First-principles data

Within r2SCAN on r2SCAN+rVV10 geometries, a Pca2_1 ZrO₂ (001) slab in vacuum (6 cation layers) (polar axis c, with 1 × (O²⁻ added on the positive face and O²⁻ taken off on the negative face) per 27 Å² cell, faces named by its polarization as cut) (remark: not checked against measurements; the film left that phase as it relaxed, and what it became depends on the search; rough, as the bare film leaves this phase) is found to have an energy change from the bare film (per pair of charges put on the faces, negative if favorable) of 0.000 eV. a Pca2_1 HfO₂ (101) slab in vacuum (4 cation layers) (polarization along c, 1 F⁻ adsorbed on the positive surface and 1 O replaced by F on the negative surface per 36 Å² cell) was studied in LDA on r2SCAN+rVV10 geometries (remark: not checked against measurements; the bare film is only metastable), where its energy change from the bare film (per pair of charges put on the faces, taking up HF and giving off H2O, negative if favorable) equals -3.506 eV. a free-standing (100) film of 8 cation layers cut from tetragonal (P42/nmc) Hf0.5Zr0.5O2 (indexed on a 3.6 × 3.6 × 5.2 Å cell, Hf and Zr in alternate planes, with 2 × (O replaced by 2 F) on each face per 37 Å² cell) was studied in r2SCAN on r2SCAN+rVV10 geometries (remark: not checked against measurements; the bare film is only metastable; it may have no barrier to the lower form; only metastable), where its energy change from the bare film (per O replaced by 2 F, taking up HF and giving off H2O, negative if favorable) equals -2.470 eV.